First-principles data

Crystal & Space group & System & Method & Result \\
\hline
orthorhombic BeCdTe$_{2}$ & Pna2$_{1}$, #33 & Sb dopant on a Te site (Sb$_{\mathrm{Te}}$) & the study of a defect (r2SCAN+rVV10, against HSE06's band edges, with one trapped carrier's self-interaction removed) & defect's formation energy in mid-gap, under the growth that favours it 0.20 eV \\
Cu4Ga3AlTe8 & C2 & interstitial H & the study of a defect (r2SCAN+rVV10, against HSE06's band edges) & defect's formation energy in mid-gap, under the growth that favours it 1.76 eV \\
GaAl3Sb4 & Pmn21 & interstitial H & the study of a defect (r2SCAN+rVV10, against HSE06's band edges) & defect's formation energy in mid-gap, under the growth that favours it 1.60 eV \\
orthorhombic BeZnSe$_{2}$ & Pna2$_{1}$, #33 & As dopant on a Se site (As$_{\mathrm{Se}}$) & the study of a defect (r2SCAN+rVV10, against HSE06's band edges, with one trapped carrier's self-interaction removed) & defect's formation energy in mid-gap, under the growth that favours it 0.12 eV \\
CaSnTe2 & P4/nmm & interstitial H & the study of a defect (r2SCAN, against HSE06's band edges) & defect's formation energy in mid-gap, under the growth that favours it 1.77 eV \\
tetragonal Zr$_{3}$GeO$_{8}$ & I$\bar{4}$2m, #121 & O vacancy (V$_{\mathrm{O}}$) & the study of a defect (r2SCAN, against HSE06's band edges) & defect's formation energy in mid-gap, under the growth that favours it 1.41 eV \\
rhombohedral MoSr$_{3}$O$_{6}$ & R$\bar{3}$, #148 & interstitial H (H$_{\mathrm{i}}$) & the study of a defect (r2SCAN, against HSE06's band edges, with one trapped carrier's self-interaction removed) & defect's formation energy in mid-gap, under the growth that favours it -0.40 eV \\
monoclinic Al$_{5}$GaO$_{9}$ & C2/m, #12 & interstitial Cl (Cl$_{\mathrm{i}}$) & the study of a defect (r2SCAN, against HSE06's band edges) & defect's formation energy in mid-gap, under the growth that favours it 6.85 eV; mid-gap cost of interstitial Cl from its element 5.65 eV \\
cubic U$_{3}$PbTl$_{4}$O$_{12}$ & Im$\bar{3}$m, #229 & N dopant on an O site (N$_{\mathrm{O}}$) & the study of a defect (r2SCAN, against HSE06's band edges) & defect's formation energy in mid-gap, under the growth that favours it 3.59 eV \\
orthorhombic VAuO$_{3}$ & Pbcm, #57 & interstitial H (H$_{\mathrm{i}}$) & the study of a defect (r2SCAN+rVV10, against HSE06's band edges) & defect's formation energy in mid-gap, under the growth that favours it 1.09 eV \\
cubic HfPtBa$_{2}$O$_{6}$ & Fm$\bar{3}$m, #225 & O vacancy (V$_{\mathrm{O}}$) & the study of a defect (r2SCAN+rVV10, against HSE06's band edges) & defect's formation energy in mid-gap, under the growth that favours it 2.12 eV \\
Al16P8I13Br11 & P1 & Te on I's site & the study of a defect (r2SCAN+rVV10, against HSE06's band edges) & defect's formation energy in mid-gap, under the growth that favours it 0.62 eV \\